[r2SCAN] gadolinium titanate pyrochlore(110), a half-occupied layer of GdTi termination above 2 O: atom-projected moment m of the Gd atoms closest to the surface = 6.80 μ_B
[r²SCAN+rVV10] SnS1.487O0.513 (P-3m1), random alloy: atomic volume = 22 Å³ per atom
[r²SCAN with HSE06 band edges] triclinic Ba3Nb2O2(PO4)4 (P-1, #2), O vacancy, site 2i at 0.05 0.19 0.22, in the growth that favours it most (remark: further charges may be stable): defect formation energy with E_F halfway between the VBM and CBM = -0.34 eV
[r²SCAN+rVV10] rhombohedral Sr2PtZn (R3m, #160): formation energy = -0.6 eV atom⁻¹
[HSE06] TmPtSb (F-43m), Sn on Sb's site (remark: 4f levels left out): acceptor level (0/−1) above E_v = 0.01 eV, acceptor level (0/−1) below E_c = 0.60 eV
[r²SCAN+rVV10 with HSE06 band edges] monoclinic Sr5SeS4 (C2/m, #12), substitutional Li impurity at the Sr site, site 4i at 0.4 0 0.6: emission bandwidth at 300 K for electron capture by a center of charge 0 = 0.40 eV
[HSE06] rhombohedral Sr3(AsO4)2 (strontium arsenate) (R-3m, #166), (01-12) face, O termination above Sr, O and As, from the bulk band edges: E_vac − E_VBM = 7.6 eV
[HSE06] monoclinic RbCrO3Cl (rubidium chlorochromate) (P2_1/c, #14), (10-1) face, Cl termination above a half-occupied layer of O, Cr (out of CrO), Rb (out of RbO), O (out of RbO), O (out of CrO), Cl, a half-occupied layer of O and CrO, from the bulk band edges: conduction band minimum below the vacuum level = 4.5 eV
[r2SCAN] orthorhombic HfPtSi (Pnma, #62), paired Pt-on-Si and Si-on-Pt antisites, charge: 0: energy required to interchange two atoms on nearby lattice sites = 2.69 eV
[r²SCAN+rVV10 with HSE06 band edges] orthorhombic ZnBeTe2 (Pmn2_1, #31), H interstitial, in the growth that favours it most: defect formation energy at the valence band maximum (q = +1) = 1.46 eV, defect formation energy at the valence band maximum (q = -1) = 3.12 eV
[PBE0] cubic BN (boron nitride) (F-43m, #216), Mg–Si defect pair (Mg_B–Si_B): E_b ((Mg_B-Si_B)⁺¹ from Mg_B⁰ + Si_B⁺¹, > 0 is attractive) = 0.32 eV, E_b ((Mg_B-Si_B)⁰ from Mg_B⁻¹ + Si_B⁺¹, > 0 is attractive) = 0.78 eV
[r2SCAN] fluorite-type PtGa2 (Fm-3m), (110) surface, ending in half a plane of PtGa2 over PtGa2: mean of the two principal surface stresses (tension positive) = 0.6 N/m
[r²SCAN with HSE06 band edges] cubic SrCa3O4 (Pm-3m, #221), substitutional La impurity at the Ca site, in the growth that favours it most (remark: further charges may be stable): defect formation energy with E_F halfway between the VBM and CBM = -1.23 eV
[r2SCAN] V2IrB2 (Pnnm), Ir and V on each other's sites, charge: 0: energy required to interchange two atoms on nearby lattice sites = 0.93 eV
[r²SCAN with HSE06 band edges] cubic Ca6HfO8 (Fm-3m, #225), substitutional La impurity at the Ca site (remark: further charges may be stable): number of unpaired spins in charge state +1 = 0.00, number of unpaired spins in charge state 0 = 1
[r²SCAN with HSE06 band edges] BaP10 (Cmc21), P vacancy, site 4a at 0 0.45 0.94 (remark: further charges may be stable): transition level (+1/−1) above E_v = 1.22 eV, transition level (+1/−1) below E_c = 0.73 eV
[HSE06] monoclinic MnCr2Se4(110) (C2/m, #12), Se termination above Cr, from the bulk band edges: E_vac − E_VBM = 5.8 eV
[r²SCAN+rVV10] monoclinic TaS3 (tantalum trisulfide) (C2/m, #12), (20-1) face, S termination above S and Ta: work function φ = 4.5 eV
[r2SCAN] orthorhombic CeFe2Al10(111) (Cmcm, #63), 1.5 Al (out of 2 Al) termination above 2 Al and CeAl: work function φ = 4.0 eV
[r²SCAN+rVV10] CaCo (R-3m): Co–Co nearest-neighbor distance = 2.23 Å, Ca–Co nearest-neighbor distance = 3.01 Å
[r²SCAN+rVV10] monoclinic SrLaO(001) (C2/m, #12), LaO termination above Sr, Sr, LaO and LaO: surface energy σ = 0.6 J/m²
[r²SCAN+rVV10] hexagonal Ba2RhZn (P6_3/mmc, #194): Rh–Zn nearest-neighbor distance = 2.56 Å, Ba–Rh nearest-neighbor distance = 3.31 Å
[r2SCAN] tetragonal Ba3Bi2O6(100) (I4/mmm, #139), Ba3Bi2O6 termination above Ba3Bi2O6, from the bulk band edges: conduction band minimum below the vacuum level = 1.2 eV
[DD-RSH-CAM] tetragonal In2TeSe4 (I4/m, #87), substitutional Br impurity at the Se site: transition level (+1/−1) above E_v = 1.53 eV, transition level (+1/−1) below E_c = 0.66 eV
[r2SCAN] HfTeO5 (C2/c), (11-2) surface, ending in 2 O over O: calculated band gap energy at the crystal face = 2.13 eV
[r²SCAN with HSE06 band edges] tetragonal erbium pyrogermanate, antisite Er on the Ge sublattice, in the growth that favours it most (remark: further charges may be stable): defect formation energy with E_F halfway between the VBM and CBM = 1.88 eV
[r²SCAN with HSE06 band edges] rhombohedral ScInS2 (R-3m, #166), antisite Sc on the In sublattice, in the growth that favours it most (remark: further charges may be stable): defect formation energy at the valence band maximum (q = +2) = 0.91 eV, defect formation energy at the valence band maximum (q = 0) = 1.79 eV
[HSE06] Zn3TeS2 (Cc), interstitial H: transition level (+1/−1) above E_v = 1.57 eV, transition level (+1/−1) below E_c = 1.01 eV
[r²SCAN+U] tetragonal NiSb2O6 (nickel antimonate) (P4_2/mnm, #136), (110) face, 3 O termination above Ni2Sb4O6: calculated band gap energy at the crystal face = 0.72 eV
[r²SCAN+rVV10] SnP2O6 (P21/c), (100) surface, ending in Sn over O: energy per unit area to cleave the crystal = 15.5 meV Å⁻², mean of the two principal surface stresses (tension positive) = 0.3 N/m
[HSE06] monoclinic Bi7O5F11(100) (C2, #5), F termination above BiF, from the bulk band edges: conduction band minimum below the vacuum level = 2.4 eV
[r²SCAN+rVV10 with HSE06 band edges] 2H-MoSeS (P63mc), N on S's site: acceptor level (0/−1) above E_v = 0.32 eV, acceptor level (0/−1) below E_c = 1.04 eV